Simulation summary

When a Cl atom (in C2H6ClSi; bonded to Si, and to Hf of the surface) of reacted SiMe2Cl2 (split into C2H6ClSi (on Hf and O) and Cl (on Hf)) on hydroxylated (1̄11) face of monoclinic-phase HfO₂ bearing 2.3 terminal and 2.3 bridging OH groups per square nanometer (at a coverage of 0.76/nm²) is calculated with r²SCAN ΔSCF on r²SCAN+rVV10 geometries (remark: not checked against measurements; other products may be lower), the core-level Cl 2p3/2 binding-energy shift (relative to Cl bonded to Si in gaseous SiMe2Cl2) is -1.02 eV, the initial-state part of the Cl 2p3/2 shift (relative to Cl bonded to Si in gaseous SiMe2Cl2) is 0.34 eV and the final-state (screening) part of the Cl 2p3/2 shift (relative to Cl bonded to Si in gaseous SiMe2Cl2) is -1.36 eV.